With PBEsol on HSE06 geometries, we obtain for the As_O defect in wurtzite zinc(II) oxide (charge +1, spin 1, about C1 symmetry, nucleus: As with 4 Zn at 2.35 to 2.47 Å, part of the defect and with the most spin) (remark: the isotropic part lacks core polarization; in a test radical the isotropic part was over 25% off the all-electron value) an A_iso(⁷⁵As) of -28.4 MHz and an axial hyperfine interaction parameter b for ⁷⁵As (where A∥ = a + 2b) of -90.3 MHz.
With PBE0-D3(BJ)//ωB97X-D3(BJ), we obtain for O⁻ production by DEA to gas-phase F₃NO with NF₃ as the neutral fragment (remark: not checked against measurements) a thermochemical threshold at 0 K of 1.70 eV.
With PBEsol, we obtain for Ir_4 cluster adsorbed on Ru(0001) (unreacted with the surface) (remark: the same calculation in r2SCAN+rVV10 missed its lab check; a larger cell may hold a lower, longer shape) an energy of the heaped or upright form less the flat-lying form of 1.12 eV.
With ωB97M-V/SMD//B3LYP-D4, we obtain for the formation of Si(OH)₃(OC(O)(CH₃)) and NH₃ from CH₃COOH and Si(OH)₃(NH₂) in water (undissociated molecules at 1 mol/L in pure water, no explicit solvent) (remark: checked against only a few measurements) a free-energy change ΔG from reactants to products at 25 °C of -21.1 kJ mol⁻¹ and an electronic energy of reaction of -26.2 kJ mol⁻¹.
With r²SCAN molecular dynamics, we obtain for one impact of a neutral 14.3 eV Xe atom on pristine Pt(111) (incident at 45° from the normal, on a line that passes 1.71 Å from Pt at the top and 0.47 Å from Pt at the top, slab at 0 K, depths below the host's highest atom, negative above it) (remark: one trajectory, not a mean) a kinetic energy of the impinging particle at a simulation time of 1.3 fs of 14.36 eV, a kinetic energy of the impinging particle at a simulation time of 16.5 fs of 14.39 eV, a kinetic energy of the impinging particle at a simulation time of 30.6 fs of 14.41 eV, a kinetic energy of the impinging particle at a simulation time of 44.8 fs of 14.32 eV, a kinetic energy of the impinging particle at a simulation time of 59 fs of 13.92 eV and a kinetic energy of the impinging particle at a simulation time of 73.7 fs of 11.95 eV.
Calculations on the etch step (*O)3Si(CH3) + HF(g) + HF(g) → (*O)2SiF(CH3) + *OH + HF(g) (HF breaking the Si-O back bond, with a second HF as the proton's relay) on amorphous SiO2 with 4.1 Si-CH3 per nm² (at the Si that starts bonded to O at 1.62, O at 1.64, O at 1.67 and C at 1.85 Å, whose 1.62 Å bond breaks, 1.45 nm² cell) with HSE06-D3(BJ)//r²SCAN+rVV10 with a CCSD(T) cluster correction (remark: not checked against measurements; one patch of a glass that a learned potential made; one site of one small amorphous model) yield a co-adsorption energy of the two reactant molecules (negative if bound) of -0.76 eV.
With r²SCAN+rVV10, we obtain for the etch step *AlCl + *Cl → AlCl2(g) (the Al is an adatom, and takes Cl from the terrace) on RuAl(110) with 1.0 Cl per nm² on its terrace (1.00 nm² cell) (remark: not checked against measurements; r2SCAN+rVV10's magnetism here may be an artefact; the open-shell product is less sure) a reaction energy to the separated products of 3.95 eV and an E_des of the gaseous product of 3.68 eV.
With HSE06 on r²SCAN geometries, we obtain for an O atom (bonded to 1 In, 1 Ga and 1 Zn; 2.92 Å from the defect) at interstitial H (charge -1; as H on metal; nearest metals In at 1.7 Å, Zn at 2.5 Å, Ga at 2.7 Å, Ga at 2.7 Å and Ga at 3.6 Å) in amorphous InGaZnO4 (cooled at 3 K/ps) (remark: such values missed their lab check; a learned potential made the glass; usually not the lowest form at this charge; includes a lasting rearrangement of the glass) a ¹⁷O NMR quadrupolar coupling parameter C_Q of 5.81 MHz.
Calculations on the gas-phase dissociative ionization e⁻ + HfF4(NCMe) → HfF3(NCMe) + F⁺ + 2 e⁻ (NCMe: acetonitrile) with PBE0-D3(BJ)//ωB97X-D3(BJ) (remark: not checked against measurements) yield a thermochemical threshold at 0 K of 23.65 eV.
Calculations on Ta (tantalum metal) (space group Im3̄m) (in shear on (110) along [001], other stresses relaxed) with r²SCAN yield a d(Ta–Ta) (most elongated Ta–Ta bond, shear strain γ = 0%) of 2.860 Å, a d(Ta–Ta) (most elongated Ta–Ta bond, shear strain γ = 1.4%) of 2.879 Å, a d(Ta–Ta) (most elongated Ta–Ta bond, shear strain γ = 3.5%) of 2.907 Å, a d(Ta–Ta) (most elongated Ta–Ta bond, shear strain γ = 7%) of 2.953 Å, a d(Ta–Ta) (most elongated Ta–Ta bond, shear strain γ = 10.5%) of 3.000 Å and a d(Ta–Ta) (most elongated Ta–Ta bond, shear strain γ = 14%) of 3.058 Å.
Calculations on an isolated [100] wire in vacuum, 0.43 nm in diameter, of CoSi (cobalt monosilicide) (space group P2₁3) (6 atoms per repeat, as Co3Si3) with r²SCAN (remark: this method missed its lab check on elements' work functions; partly reconstructed from the ideal cut; magnetic here, unlike the bulk, perhaps spuriously) yield a work function Φ of 4.68 eV.
Calculations on the aqueous cleavage of the Si-O bond of Si(OH)-O at a corner of the prism Si6O9, on the edge between its two triangles, whose other corners bear H (a cluster model of SiO2) by H3PO4 (3 further explicit waters, etchant at 1 mol/L, associative path) with ωB97M-V/C-PCM//B3LYP-D4 (remark: this method missed its lab check) yield a G(reactant complex) − G(separated reactants) at 25 °C of 16.4 kJ mol⁻¹, a ΔG_TS1 relative to the sum of the isolated reactants (Si–O bond making, T = 25 °C) of 47.2 kJ mol⁻¹, a Gibbs free energy of the intermediate (adduct) relative to the separated reactants at 25 °C of 38.0 kJ mol⁻¹, a G(TS2) − ΣG(isolated reactants) for Si–O bond breaking with 2 H transfers at 25 °C of 86.0 kJ mol⁻¹ and a Gibbs free energy change from the separated reactants to the product complex at 25 °C of 30.4 kJ mol⁻¹.
With transition-state theory on r²SCAN+rVV10, we obtain for the reaction Si-O + H2O → Si-OH + H-O of one molecule with one Si-O bond in glassy HfSiO₄ (at one 1.62 Å bond picked as typical, with the attacked Si bonded to 4 O, and the leaving O to 2 Si at an angle of 140° to the bond) (remark: not checked against measurements; a learned potential made the glass; other bonds change too; the highest of 2 saddles; includes the molecule's move from another atom, where it may react more easily; rough, as the saddle's unstable mode wasn't resolved; no tunnelling or back reaction) a log₁₀(k_0/s⁻¹) at 25 °C, with the zero-point term absorbed into the prefactor k_0 of 12.5, a log₁₀(k_0/s⁻¹) at 400 °C, with the zero-point term absorbed into the prefactor k_0 of 12.3 and a log₁₀(k_0/s⁻¹) at 900 °C, with the zero-point term absorbed into the prefactor k_0 of 12.3.
Calculations on the dissociation of adsorbed NH₂ into adsorbed NH and H on Cu(111) with r²SCAN+rVV10//rev-vdW-DF2 (remark: not checked against measurements) yield a Δ_rE for separately adsorbed species of 0.29 eV.
Calculations on the S_O defect in monoclinic hafnium dioxide (space group P2₁/c) (charge -1, spin 1/2, on the O site with 3 Hf at a mean 2.08 Å, about C1 symmetry, nucleus: Hf with 7 O at 2.05 to 2.24 Å, 3.49 Å from the atom with the most spin) with HSE06 (remark: hardly checked against measurements for such a metal; the orbital term is left out, and may be large; the isotropic part lacks core polarization) yield a ¹⁷⁷Hf isotropic hyperfine parameter a_iso of 7.07 MHz and a ¹⁷⁷Hf anisotropic hyperfine parameter b (A∥ = a + 2b) of -0.34 MHz.
With PBEsol, we obtain for an adsorbed tungsten cluster of 5 atoms on the clean Ta-terminated θ-TaN(0001) surface (lowest form found, unreacted with the surface) (remark: the same calculation in r2SCAN+rVV10 missed its lab check; a larger cell may hold a lower, longer shape) an energy per atom to break the cluster up completely into isolated adatoms on the surface of 0.78 eV, a detachment energy of one atom to an isolated adatom of 0.65 eV, an E_f/atom, referenced to the bulk metal of 1.20 eV, an average binding energy per atom of the supported cluster, free-atom reference (positive = bound) of 7.95 eV and an E_3 + E_2 − E_N (adsorbed clusters, N the total number of atoms) of 1.12 eV.
Calculations on intact adsorbed SnCl4 on β-Si₃N₄(0001) surface with 6.0 NH₂ and 6.0 NH groups per nm² (coverage 0.67 per nm²) with r²SCAN on r²SCAN+rVV10 geometries yield a change in vacuum level on adsorption (after minus before) of 1.44 eV.
Calculations on interstitial N in 4H-SiC (space group P63mc) (net spin 1 μB at charge 0 and 0 μB at charge -1, in a metastable form at charge 0) with DD-r²SCAN (remark: such values missed their lab check) yield an emission FWHM at 0 K for hole capture in charge state -1 of 0.35 eV.
With rev-vdW-DF2, we obtain for Si_ad on free-standing ML 2H-WS₂ (remark: such values missed their lab check) a trap level E_t − E_v (+/2+) of -0.10 eV, a trap depth E_c − E_t (+/2+) of 1.96 eV, a (+2/+1) charge transition level relative to the vacuum level of -6.03 eV, a trap level E_t − E_v (0/+) of 0.71 eV, a trap depth E_c − E_t (0/+) of 1.15 eV and a (+1/0) charge transition level relative to the vacuum level of -5.22 eV.
Calculations on the reactant complex of the gas-phase protolysis TaCl5 + N2H4 → Ta(NH2NH)Cl4 + HCl (singlet) with ωB97X-D3(BJ) yield a H-Cl bond distance (bond that forms during the reaction) of 2.61 Å and a MBO of the H–Cl bond that forms in the reaction of 0.03.
Calculations on V_O defect in amorphous In-Ga-Zn oxide, In/Ga/Zn = 4/1/1 (174-atom sample no. 2) with HSE06 + transition-state theory with r²SCAN prefactors (remark: a learned potential made the glass; not checked against measurements; the highest saddle's energy is only estimated; corrected for the glass's own relaxation) yield a defect diffusivity at 100 °C in charge state +2, as log10(D in cm²/s) of -21.6, a defect diffusivity at 200 °C in charge state +2, as log10(D in cm²/s) of -17.3, a defect diffusivity at 300 °C in charge state +2, as log10(D in cm²/s) of -14.6 and a defect diffusivity at 400 °C in charge state +2, as log10(D in cm²/s) of -12.7.
With r²SCAN+rVV10, we obtain for layered hexagonal ZnO doped with 58.3 cat% Mg, held flat (stress-free, one quasi-random Mg28Zn20O48 cell) a mean q_B(Mg) of 1.74 e, a mean q_B(Zn) of 1.29 e and a mean q_B(O) of -1.55 e.
With r²SCAN, we obtain for wurtzite-type GaN with zinc substituted on 8.33% and silicon on 8.33% of the cation sites ((0001) film at -2% biaxial strain, one quasi-random Ga40Zn4Si4N48 cell, single domain) (remark: the same calculation in r2SCAN+rVV10 missed its lab check) a clamped-film piezoelectric coefficient d33,f along the film normal of 1.04 pm/V.
With a collision-limit estimate on ωB97M(2)//PBE0-D3(BJ), we obtain for the gas-phase reaction YCp2(NHtBu) → YCp2 + NHtBu (remark: not checked against measurements) a log₁₀ of the upper-bound high-pressure-limit rate coefficient in s⁻¹ at 200 °C of -22.4, a log₁₀ of the upper-bound high-pressure-limit rate coefficient in s⁻¹ at 300 °C of -14.9 and a log₁₀ of the upper-bound high-pressure-limit rate coefficient in s⁻¹ at 400 °C of -9.7.
With r²SCAN on HSE06 geometries, we obtain for Fᵢ–Ge_In in cubic indium sesquioxide (charge +1, spin 1/2, on the In site with 6 O at a mean 2.18 Å, about C1 symmetry, nucleus: Ge with 6 O at 1.86 to 2.00 Å, part of the defect, 1.89 Å from the atom with the most spin) (remark: a lower, rearranged state exists) a ⁷³Ge quadrupolar coupling constant of 18.4 MHz and a net spin within the atom's Voronoi cell of -0.011 electrons.
With harmonic transition-state theory on optB88-vdW//rev-vdW-DF2, we obtain for the reaction SiHF* → SiF* + H* on Mo(321) (remark: the same calculation in rev-vdW-DF2 missed its lab check on barriers) a log₁₀ of the forward rate constant k_f (s⁻¹) at 200 °C of 12.9, a log₁₀ of the forward rate constant k_f (s⁻¹) at 300 °C of 13.0, a log₁₀ of the forward rate constant k_f (s⁻¹) at 400 °C of 13.0 and a log10(k_rev/s⁻¹) at 300 °C, per site at unit coverages of 8.4.
With r²SCAN + transition-state theory with r²SCAN vibrations, we obtain for TiSi₂ (titanium disilicide) (space group Fddd) (0.2 at.% excess Si, with a the shortest axis and c the longest) (remark: this method missed its lab check on diffusion in compounds; leaves out a mechanism that could be faster; a lower path may exist) an activation energy for net-transport (non-tracer) diffusion of whole formula units along the c axis at 300 °C of 4.30 eV, a log10[D_f.u. (cm² s⁻¹)] for net mass transport, not tracer diffusion, at 100 °C, ∥ c of -59.6, a log10[D_f.u. (cm² s⁻¹)] for net mass transport, not tracer diffusion, at 300 °C, ∥ c of -39.3, a log10[D_f.u. (cm² s⁻¹)] for net mass transport, not tracer diffusion, at 400 °C, ∥ c of -33.7, a pre-exponential term of the formula-unit diffusion coefficient for net transport in the c direction (not a tracer diffusivity) of 0.03 cm²/s and a c-axis activation volume for net diffusive transport of whole formula units (not tracer diffusion) of 1.31 atomic volumes.
With HSE06 on r²SCAN geometries, we obtain for an O atom (neighbours Ga at 1.84 Å (which has 4 O), In at 2.07 Å (4 O), In at 2.26 Å (7 O); 2.46 Å from the defect) at an O vacancy (charge +1; the missing O was bonded to 1 In, 1 Ga and 1 Zn; nearest metals Zn at 1.8 Å, In at 1.9 Å, Ga at 2.4 Å, Zn at 3.0 Å and In at 3.3 Å) in amorphous indium gallium zinc oxide with an atomic ratio of In:Ga:Zn = 2:1:2 (remark: not checked against measurements; a learned potential made the glass; this form is never the stable one in HSE06) an isotropic component of the ¹⁷O hyperfine tensor of -53.2 MHz, an oxygen-17 principal hyperfine parameter A of smallest magnitude of -40.6 MHz, an intermediate-magnitude ¹⁷O A-tensor principal component of -40.9 MHz and a largest-magnitude ¹⁷O A-tensor principal component of -78.2 MHz.
Calculations on the etch reaction PdCl2(s) + CO(g) → PdCl2(CO)(g) of bulk PdCl2 (space group Pnnm) with RPBE//r²SCAN+rVV10 (remark: only r2SCAN+rVV10 has a lab check's verdict) yield a total reaction energy per atom removed of -0.09 eV.
Calculations on Ge on Te's site in trigonal Te (space group P3121) with HSE06 (remark: a further charge may be stable; this method missed its lab check) yield a highest stable charge state of 0.00 e and a q_min (lowest stable charge state) of -2 e.
Calculations on the sixth transition state in the aqueous cleavage of the Si-N bond of Si(NH2)3-NHSi(CH3)3 (a cluster model of SiCN) by HF with H3O⁺ (3 further explicit waters, etchant at 1 mol/L, its parts already together, associative path; at this point: Si-N breaks) with ωB97M-V/SMD//B3LYP-D4 yield a bond order (Wiberg) of the Si–N linkage to the departing fragment of 0.11, an IAO partial charge of the central Si of 1.83 e and a net atomic charge of the leaving N from IAO population analysis of -0.99 e.
With r²SCAN, we obtain for H at an interstitial site in amorphous In-Ga oxide (In:Ga = 3:1 at. ratio) (mean over O sites bonded to 2 In + 2 Ga) (remark: a learned potential made the glass; not checked against measurements) a relative energy with respect to the average oxygen site, charge +1 of 0.25 eV.